Simulation summary

Sc3Co4Cu [R-3m] / r2SCAN / density of states within about 0.2 eV of the Fermi level 0.695 states/eV per atom
RuRhAl4 [Cmmm] / mBEEF / density of states within about 0.2 eV of the Fermi level 0.516 states/eV per atom
Pd3Zn2In [P4/mmm] / rSCAN / density of states within about 0.2 eV of the Fermi level 0.361 states/eV per atom
Au4AgGa [Cmmm], at the lattice parameters of Au4CuGa / PBEsol / density of states within about 0.2 eV of the Fermi level 0.320 states/eV per atom
CrMo4Ni [P3m1], on the lattice of WMo4Ni / r2SCAN (remark: doubtful: the run may have ended in a false, metastable or unconverged electronic or spin state) / density of states within about 0.2 eV of the Fermi level 1.150 states/eV per atom / largest spin moment on one atom 0.002 μB
UAsSe [P4/nmm] / LDA / density of states within about 0.2 eV of the Fermi level 2.057 states/eV per atom / spin polarisation near the Fermi level 82.30 % / largest spin moment on one atom 2.036 μB; vs measured: ordered moment = 1.5 μB (ZrSiS type, for U)
RuAgP [F-43m] / SCAN / density of states within about 0.2 eV of the Fermi level 0.522 states/eV per atom / mean Fermi velocity 5.932 10⁵ m/s
ZnSnSeTe [I-4m2] / r2SCAN / density of states within about 0.2 eV of the Fermi level 0.233 states/eV per atom
BaRhSO6 [P312], +2.25% [0001]/[11-20] shear strain / N12 / density of states within about 0.2 eV of the Fermi level 0.417 states/eV per atom / spin polarisation near the Fermi level -66.92 % / largest spin moment on one atom 0.485 μB
RuAu2O5 [I4mm] / r2SCAN+rVV10 / density of states within about 0.2 eV of the Fermi level 0.221 states/eV per atom
MoSi2-type Zr2Cu / LDA / density of states within about 0.2 eV of the Fermi level 0.644 states/eV per atom / mean Fermi velocity 3.911 10⁵ m/s
In3GaAs4 [I4/mmm], -0.8% biaxial strain in the (001) plane / PBEsol / density of states within about 0.2 eV of the Fermi level 0.540 states/eV per atom / energy relative to the unstrained cell 1.600 meV/atom / mean in-plane stress, positive in tension -1.462 GPa
Co4Pd3Ir [Immm] / PBEsol (remark: doubtful: the average over energy may be far from the value at the Fermi level itself, and can even change the other way) / density of states within about 0.2 eV of the Fermi level 1.142 states/eV per atom
Cr2In2C [P63/mmc] / TM / density of states within about 0.2 eV of the Fermi level 0.711 states/eV per atom / spin polarisation near the Fermi level -7.49 % / largest spin moment on one atom 0.372 μB
Fe6InSi [P-6m2] / MS2 / density of states within about 0.2 eV of the Fermi level 0.514 states/eV per atom / spin polarisation near the Fermi level -18.96 % / largest spin moment on one atom 2.264 μB
Ti3Pt [Pm-3m] / PBEsol / density of states within about 0.2 eV of the Fermi level 1.578 states/eV per atom / mean Fermi velocity 2.371 10⁵ m/s
ordered Ta0.8Nb0.2Mo [P4/mmm] / r2SCAN / density of states within about 0.2 eV of the Fermi level 0.652 states/eV per atom
Al3Mo2Cu [P4/mmm], +2% equibiaxial strain in (001) / r2SCAN+D3(BJ)-ATM / density of states within about 0.2 eV of the Fermi level 0.522 states/eV per atom / energy relative to the unstrained cell 9.673 meV/atom / mean in-plane stress, positive in tension 5.078 GPa
CdSn4Te5 [I4/mmm] / v2-sregTM / density of states within about 0.2 eV of the Fermi level 0.098 states/eV per atom
D019 WCo3, +0.8% equibiaxial strain in (10-10) / PBEsol / density of states within about 0.2 eV of the Fermi level 0.750 states/eV per atom / spin polarisation near the Fermi level -4.28 % / largest spin moment on one atom 0.338 μB / energy relative to the unstrained cell 2.481 meV/atom / mean in-plane stress, positive in tension 4.635 GPa
BaIrIn2 [Cmcm], -1% equibiaxial strain in (001) / PBEsol / density of states within about 0.2 eV of the Fermi level 0.454 states/eV per atom / energy relative to the unstrained cell 0.973 meV/atom / mean in-plane stress, positive in tension -0.512 GPa
TaSn2S6 [R-3], +0.75% shear strain between [11-20] and [0001] / rVV10 / density of states within about 0.2 eV of the Fermi level 0.256 states/eV per atom / energy relative to the unstrained cell 0.038 meV/atom / shear stress 0.070 GPa
ZrCo2Sb2 [P-3m1] / vdW-DF3-opt2 / density of states within about 0.2 eV of the Fermi level 0.800 states/eV per atom
LaAg2Pb2 [I4/mmm] / LDA (VWN) / density of states within about 0.2 eV of the Fermi level 0.302 states/eV per atom
TaIrCoCu [F-43m] / PBEsol / density of states within about 0.2 eV of the Fermi level 0.362 states/eV per atom / mean Fermi velocity 3.267 10⁵ m/s
YSc2GaC [P4/mmm] / WC / density of states within about 0.2 eV of the Fermi level 0.264 states/eV per atom
BaSn [P4/mmm] / LDA (remark: doubtful) / density of states within about 0.2 eV of the Fermi level 0.516 states/eV per atom / mean Fermi velocity 7.301 10⁵ m/s
Mo2As3 [C2/m], +0.8% biaxial strain in the (001) plane / r2SCAN+SOC / density of states within about 0.2 eV of the Fermi level 0.384 states/eV per atom
WAu5 [P-62m] / r2SCAN / density of states within about 0.2 eV of the Fermi level 0.550 states/eV per atom
MgTi3Ru4 [R-3m] / LDA / density of states within about 0.2 eV of the Fermi level 0.680 states/eV per atom
Mn2CoN [P-6m2] / r2SCAN+rVV10 (remark: doubtful: the run may have ended in a false, metastable or unconverged electronic or spin state) / density of states within about 0.2 eV of the Fermi level 0.737 states/eV per atom / mean Fermi velocity 2.413 10⁵ m/s / spin polarisation near the Fermi level 18.17 % / largest spin moment on one atom 1.688 μB
TaAu5 [P4/mmm], uniaxial strain ε = +1.5% along [100] / LAK / density of states within about 0.2 eV of the Fermi level 0.398 states/eV per atom